Calculated properties

1. monoclinic HfO2 (P21/c), Sr on Hf's site next to interstitial H, net spin 1 μB at charge -2 and 0 μB at charge -3: r2SCAN (remark: one charge is never the lowest (negative U); the pair isn't bound at some charges; one vibration describes it poorly; such values missed their lab check) Huang–Rhys factor for lattice relaxation after the charge-state change -3 → -2, evaluated in charge state -2 53, effective phonon energy ħΩ in charge state -2, along the -2/-3 configuration coordinate 23 meV, Huang–Rhys factor for lattice relaxation after the charge-state change -2 → -3, evaluated in charge state -3 65, effective phonon energy ħΩ in charge state -3, along the -2/-3 configuration coordinate 30 meV
2. beta-Si3N4, silver in an interstitial position, spin magnetic moments of 0 and 1 μB in charge states -1 and -2, respectively: r2SCAN (remark: one charge is never the lowest (negative U); one vibration describes it poorly; from an extrapolated curve; such values missed their lab check) Huang–Rhys factor for lattice relaxation after the charge-state change -1 → -2, evaluated in charge state -2 47
3. α-Al2O3, hydrogen in an interstitial position, spin magnetic moments of 0 and 1 μB in charge states +1 and 0, respectively: DD-r²SCAN (remark: one charge is never the lowest (negative U); one vibration describes it poorly; such values missed their lab check) Huang–Rhys factor for lattice relaxation after the charge-state change 0 → +1, evaluated in charge state +1 27, effective phonon energy ħΩ in charge state +1, along the +1/0 configuration coordinate 175 meV, effective phonon energy ħΩ in charge state 0, along the +1/0 configuration coordinate 74 meV
4. α-quartz SiO2, vacant silicon site, total magnetic moment 1 μB for q = -3 and 0 μB for q = -4, metastable configuration at q = -4: HSE06 (remark: an unsure charge correction; one vibration describes it poorly; such values missed their lab check) Huang–Rhys factor for lattice relaxation after the charge-state change -4 → -3, evaluated in charge state -3 47, effective phonon energy ħΩ in charge state -3, along the -3/-4 configuration coordinate 20 meV, Huang–Rhys factor for lattice relaxation after the charge-state change -3 → -4, evaluated in charge state -4 75, effective phonon energy ħΩ in charge state -4, along the -3/-4 configuration coordinate 21 meV, luminescence band width at 0 K for capture of a hole by the defect with charge -4 0.50 eV
5. InGaZnO4 (P2/m), vacancy of O, with its cations ordered, on the O site with 3 In + 1 Zn neighbours at a mean 2.12 Å, net spin 1 μB at charge +1 and 0 μB at charge 0, in a metastable form at charge 0: HSE06 (remark: one charge is never the lowest (negative U); one vibration describes it poorly; such values missed their lab check) Huang–Rhys factor for lattice relaxation after the charge-state change 0 → +1, evaluated in charge state +1 55, effective phonon energy ħΩ in charge state +1, along the +1/0 configuration coordinate 18 meV, Huang–Rhys factor for lattice relaxation after the charge-state change +1 → 0, evaluated in charge state 0 38, effective phonon energy ħΩ in charge state 0, along the +1/0 configuration coordinate 18 meV, luminescence band width at 0 K for capture of a hole by the defect with charge 0 0.42 eV
6. monoclinic ZrO2 (P21/c), osmium-for-zirconium substitution, total magnetic moment 0 μB for q = -2 and 1 μB for q = -3, metastable configuration at q = -2: HISS (remark: a lower electronic state was found; one charge is never the lowest (negative U); one vibration describes it poorly; such values missed their lab check) Huang–Rhys factor for lattice relaxation after the charge-state change -3 → -2, evaluated in charge state -2 93, effective phonon energy ħΩ in charge state -2, along the -2/-3 configuration coordinate 21 meV, effective phonon energy ħΩ in charge state -3, along the -2/-3 configuration coordinate 21 meV
7. diamond cubic Si (Fd-3m), vacancy of Si, net spin 1 μB at charge -1 and 0 μB at charge -2: HSE06 (remark: the spin is unsure; one vibration describes it poorly; such values missed their lab check) Huang–Rhys factor for lattice relaxation after the charge-state change -2 → -1, evaluated in charge state -1 15, effective phonon energy ħΩ in charge state -1, along the -1/-2 configuration coordinate 15 meV, Huang–Rhys factor for lattice relaxation after the charge-state change -1 → -2, evaluated in charge state -2 21, effective phonon energy ħΩ in charge state -2, along the -1/-2 configuration coordinate 19 meV, luminescence band width at 0 K for capture of a hole by the defect with charge -2 0.04 eV
8. wurtzite AlN (P63mc), interstitial C, net spin 0 μB at charge +2 and 1 μB at charge +1, in a metastable form at charge +2: HISS (remark: one vibration describes it poorly; such values missed their lab check) Huang–Rhys factor for lattice relaxation after the charge-state change +1 → +2, evaluated in charge state +2 17, effective phonon energy ħΩ in charge state +2, along the +2/+1 configuration coordinate 92 meV, Huang–Rhys factor for lattice relaxation after the charge-state change +2 → +1, evaluated in charge state +1 16, effective phonon energy ħΩ in charge state +1, along the +2/+1 configuration coordinate 98 meV
9. wurtzite GaN (P63mc), fluorine-for-nitrogen substitution, spin magnetic moments of 0 and 1 μB in charge states +2 and +1, respectively: HSE06 (remark: one charge is never the lowest (negative U); one vibration describes it poorly; from an extrapolated curve; such values missed their lab check) Huang–Rhys factor for lattice relaxation after the charge-state change +2 → +1, evaluated in charge state +1 26
10. β-Ga2O3, arsenic-for-oxygen substitution, 3-coordinate O site, mean O–Ga bond length 1.91 Å, spin-only moments 0 μB (charge +1) and 1 μB (charge 0), charge +1 in a higher-lying local minimum: r2SCAN (remark: a lower electronic state was found; one charge is never the lowest (negative U); one vibration describes it poorly; from an extrapolated curve; such values missed their lab check) Huang–Rhys factor for lattice relaxation after the charge-state change +1 → 0, evaluated in charge state 0 48